Compound, Space group, System, Theory, Ionization energy [eV]
monoclinic W₂Se₃Te, P2₁/m, "sheet, 2 ML", PBE+D3(BJ), 4.45